compound & symmetry & system & theory & remark & result \\
\hline
ordered Sn$_{0.6}$Ge$_{0.2}$Si$_{0.2}$ & R3m & - & r²SCAN & - & frequency of the lowest Γ-point optical mode (negative values denote imaginary frequencies) 31.56 cm^-1 \\
alpha-Bi$_{2}$SeO$_{5}$ & - & +1.6% biaxial strain in the (100) plane & PET-OMat-S+D3(BJ) (machine-learned potential) & without LO-TO splitting & highest Γ-point phonon frequency 774 cm^-1 \\
Ti4CN3 & Cmmm & - & vdW-DF3-opt2 & - & volume 9.6 Å^3/atom \\
La4Au3Ge & Pmm2 & - & GGA-PBEsol & - & unit cell dimension a 4.132 Å; lattice parameter b 4.576 Å; c-axis lattice parameter 11.26 Å; density 9.508 g/cm3; average nearest-neighbor distance ⟨d$_{NN}$⟩ 3.041 Å; average distance d$_{avg}$ from Au to the 9 nearest atoms 3.129 Å \\